Computed values

formula, space group, method, calculated energy gap [eV]
IrPbSnGe, "P21/c, no. 14", r²SCAN, 0.0
BiMgTaO6, "P42nm, no. 102", HSE, 2.7
Sn3O4F4, P2/c, DD-RSH-CAM with spin-orbit coupling, 6.3
Ba5SrMg2Si4O16, "C2, no. 5", DD-RSH-CAM with spin-orbit coupling, 8.3
Ba3Ge2Se2, "P2/c, no. 13", HSE, 0.8
CuTiTeO6, "C2, no. 5", HSE, 3.6
Cd5In2Sn5O18, "P21/m, no. 11", r²SCAN, 1.3
Mg2TaN3, "P21/c, no. 14", DD-r²SCANH with spin-orbit coupling, 2.5